crystal; case; functional; remark; result
H-terminated Si(100)-(2×1) with one H per dimer atom; reaction Si-H* + VO(OiPr)3 → Si-VO(OiPr)2* + iPrOH (ligand exchange on a hydrogen-ended surface), periodic surface cell, 1.18 nm²; RPBE//r2SCAN+rVV10; not checked against measurements; "E_ads of the unreacted molecule (negative = bound) 0.41 eV; reaction energy from separated reactants to separated products 1.05 eV; best-site reaction energy including product desorption, from separated reactants to separated products (best of the sites found) 0.90 eV; reaction energy ΔE, separated reactants → adsorbed products (before desorption) 2.04 eV; desorption energy of the volatile product -1.00 eV"
(101)-oriented alpha-cristobalite SiO2 with a silanol number of 4.9 OH/nm2 (all single silanols); "reaction Ta-O-H* + SiH3(NiPr2) → Ta-O-SiH3* + HNiPr2 (next cycle's ligand exchange; following O-H* + TaCl5 → O-TaCl4* + HCl and then O-TaCl4* + H2O → O-TaCl3(OH)* + HCl and then O-TaCl3(OH)* + H2O → O-TaCl2(OH)2* + HCl and then O-TaCl2(OH)2* + H2O → O-TaCl(OH)3* + HCl and then O-TaCl(OH)3* + H2O → O-Ta(OH)4* + HCl; the grafted Ta is bonded to one O and one OH of the surface), slab area 1.63 nm² per cell"; RPBE//r2SCAN+rVV10; not checked against measurements; "binding energy of the reactant to the surface (negative if bound) 0.27 eV; reaction energy from separated reactants to separated products -0.81 eV; ΔE (separated reactants → adsorbed products, before desorption) -0.27 eV; energy of desorption of the volatile reaction product -0.54 eV"
mono-H-terminated Ge(111), one H per top-layer Ge; etch step (*Ge)3GeI + HI(g) → (*Ge)2GeI2 + *GeH (HI breaking the Ge-Ge back bond), 1.25 nm^2 surface supercell; rev-vdW-DF2//r2SCAN+rVV10; not checked against measurements; "adsorption energy E_ads prior to reaction, with negative values for exothermic adsorption -0.22 eV; reaction energy from the separated reactants to the product, at the best site found 0.64 eV"